Simulation summary

TaAu2 (Cmmm) was studied in r2SCAN, where its lattice parameter along the a axis equals 4.646 Å, its lattice parameter b equals 8.050 Å, its lattice parameter c equals 2.746 Å, its ρ equals 18.59 g cm⁻³, its average nearest-neighbor distance ⟨d$_{NN}$⟩ equals 2.704 Å and its mean nearest-neighbour (NN) distance of tantalum for a coordination number of 14 equals 2.976 Å.
A 2D sheet of NbWS$_{3}$Se was studied in PBEsol (remark: doubtful), where its WF equals 5.86 eV.
Li substituting for Sn in Ni3Sn (P63/mmc) (1 in 6) was studied in PBEsol, where its density of states within about 0.4 eV of the Fermi energy equals 1.099 states/eV per atom.
Within rev-vdW-DF2, ordered Si$_{2}$Se$_{0.5}$S$_{0.5}$ (P-1, #2) (remark: doubtful: it relaxed to a cell whose proportions differ from the given one's by over 8%) is found to have a G$_{VRH}$ of 27.01 GPa, an aggregate Young's modulus Y (VRH) of 65.65 GPa, a max. Γ phonon freq. (computed cell) of 528.8 cm⁻¹, a Si$_{2}$Se–Si$_{2}$S mixing energy (Cmcm endmembers as reference) of -1.699 meV per atom and a Poisson's ratio from the Hill-averaged bulk and shear moduli of 0.215.
A neutral Ir interstitial (Ir$_{\mathrm{i}}$) in Ca$_{3}$Ir$_{2}$Si$_{4}$ (C2/m, #12) (27-atom cell, from the pure elements) was studied in HSE06 (remark: doubtful: it includes the strain energy of another functional's geometry), where its formation enthalpy equals 0.74 eV.
Within r2SCAN, Sr$_{2}$Mg$_{6}$Zn$_{3}$(10-10) (P-62m, #189) (14.7 Å film) is found to have a surface formation energy of 0.68 J m⁻².
A Sb-on-Zn substitution (SbZn) (site 3 of 3) in CdZn$_{6}$S$_{7}$ (C2, #5) (1 in 12) was studied in r²SCAN+D4 (remark: doubtful), where its total magnetic moment per cell equals 0.500 Bohr magnetons and its maximum atom-resolved spin moment equals 0.166 Bohr magnetons.
ordered Mg$_{0.8}$Zn$_{0.2}$S$_{0.2}$Te$_{0.4}$Se$_{0.4}$ (P1, #1) was studied in r2SCAN, where its ρ equals 3.695 g cm⁻³, its average nearest-neighbor distance ⟨d$_{NN}$⟩ equals 2.513 Å, its lattice parameter along the a axis equals 6.018 Å, its lattice parameter b equals 7.352 Å, its lattice parameter c equals 7.376 Å and its mean nearest-neighbour (NN) distance of selenium for a coordination number of 4 equals 2.561 Å.
A Si-on-P substitution (SiP) in RbKAuP (Ama2, #40) (1 in 8) was studied in r2SCAN, where its lattice parameter along the a axis equals 6.389 Å, its lattice parameter b equals 7.504 Å, its lattice parameter c equals 10.05 Å, its mean distance between the dopant and its 2 nearest neighbours equals 2.403 Å and its volume change per atom equals 1.365 %.
Ni3Sn-type Ti$_{3}$In was studied in HSE03, where its density of states within about 0.4 eV of the Fermi energy equals 0.819 states/eV per atom.
ordered RbMg$_{0.5}$Cd$_{0.5}$F$_{3}$ (P4/mmm, #123) was studied in HSE06, where its calculated largest E$_{g}$ near the Fermi energy equals 6.681 eV and its calculated ε(lowest unoccupied) − ε(highest occupied) equals 6.681 eV.
Within r²SCAN+SOC, the (010) surface of IrIn (C2/m) (6.7 Å film) (remark: doubtful: it includes the strain energy of another functional's geometry) is found to have a surface formation energy of 1.31 J m⁻².
A Mn-on-Cu substitution (MnCu) (site 3 of 3) in Pt$_{6}$Cu$_{5}$Al (C2/m, #12) (1 in 15) was studied in r²SCAN+rVV10, where its density of states within about 0.4 eV of the Fermi energy equals 0.515 states/eV per atom, its near-E$_{F}$ spin polarization equals 2.89 %, its total magnetic moment per cell equals 4.479 Bohr magnetons and its maximum atom-resolved spin moment equals 3.943 Bohr magnetons.
As measured, undoped AgInS2 (chalcopyrite, I-42d) has a band gap of 1.9 eV (298 K, low-temperature form). Within HSE06, V substituting for Ag in chalcopyrite AgInS2 (I-42d) (1 in 8) (remark: doubtful: the moment doesn't fit the electron count, so bands are partly filled on this k-mesh) is found to have a calculated largest E$_{g}$ near the Fermi energy of 0.607 eV, a calculated ε(lowest unoccupied) − ε(highest occupied) of 0.000 eV, a total magnetic moment per cell of 3.75 Bohr magnetons and a maximum atom-resolved spin moment of 2.833 Bohr magnetons.
Within PBEsol, CrCo$_{4}$(001) (I4/m, #87) (6.9 Å film) (remark: doubtful) is found to have a magnetic moment per atom of 0.68 μB/atom.
The (010) surface of Zn5SeTe4 (Cm) (4.2 Å film) was studied in PET-MAD-S 1.6 (machine-learned potential), where its surface formation energy equals 0.30 J m⁻².
ScFe$_{4}$As$_{2}$(100) (P4$_{2}$/mnm, #136) (10.4 Å film) was studied in LDA, where its density of states within about 0.2 eV of the Fermi energy equals 0.927 states/eV per atom, its near-E$_{F}$ spin polarization equals 2.02 % and its maximum atom-resolved spin moment equals 2.672 Bohr magnetons.
Sc$_{2}$RuCo (Fm-3m, #225) was studied in PET-OMat-S (machine-learned potential), where its V/N equals 15.9 Å^3/atom.
Within HSE06, Ti$_{2}$RuAu(110) (P4/mmm, #123) (4.3 Å film) is found to have a density of states within about 0.2 eV of the Fermi energy of 0.790 states/eV per atom.
Within rVV10, the (111) surface of RhNi3 (Pm-3m) (6.2 Å film) is found to have a magnetic moment per atom of 0.81 μB/atom.
Ta$_{2}$MoN$_{3}$ (P-6m2, #187) was studied in PBEsol (remark: without LO-TO splitting), where its top zone-centre optical mode equals 601 cm⁻¹.
Within r2SCAN, CrRh$_{3}$ (Pm-3m, #221) is found to have a magnetic moment per atom of 0.42 μB/atom.
Ta$_{8}$Rh$_{2}$GaSn (P422, #89) was studied in optPBE-vdW, where its V/N equals 17.9 Å^3/atom.
Within HSEsol, InAlBP$_{3}$(010) (Imm2, #44) (7.4 Å film) is found to have a calculated band-gap energy of 0.31 eV.
The (001) surface of Ti6CN2 (P42/mnm) (18.2 Å film) was studied in HSE06, where its density of states within about 0.2 eV of the Fermi energy equals 0.458 states/eV per atom.
Mg$_{8}$N$_{4}$H$_{3}$F (R-3m, #166) was studied in optB88-vdW (remark: doubtful: it includes the strain energy of another functional's geometry), where its Mg$_{2}$NF–Mg$_{2}$NH mixing energy (Fd-3m endmembers as reference) equals 3.341 meV per atom.
Within r²SCAN+SOC, the (0001) surface plane of K$_{2}$NbCl$_{6}$ (potassium hexachloroniobate(IV)) (P-3m1, #164) (11.3 Å film) is found to have a calculated band-gap energy of 0.00 eV.
Cd substituting for Cu (site 2 of 4) in Ni2Cu4Al (R3m) (6.25% Cd) was studied in PBEsol, where its density of states within about 0.4 eV of the Fermi energy equals 0.728 states/eV per atom, its near-E$_{F}$ spin polarization equals -6.48 %, its total magnetic moment per cell equals 0.532 Bohr magnetons and its maximum atom-resolved spin moment equals 0.144 Bohr magnetons.
A neutral Nb vacancy in TaNbW6 (P4/mmm) (32-atom cell) was studied in r²SCAN+SOC, where its density of states within about 0.4 eV of the Fermi energy equals 0.483 states/eV per atom.
Au$_{2}$Zn$_{2}$Al (Cmc2$_{1}$, #36) was studied in HSE06, where its calculated band-gap energy equals 0.00 eV.
Within rVV10, NaSrAs(110) (F-43m, #216) (7.6 Å film) is found to have an IP of 3.77 eV.
Within r2SCAN, As substituting for Si (site 2 of 2) in Ti5Si4 (P41212) (1 in 16) is found to have a lattice parameter along the a axis of 6.689 Å, a lattice parameter c of 12.17 Å, a mean distance between the dopant and its 9 nearest neighbours of 2.664 Å and a volume change per atom of 0.211 %.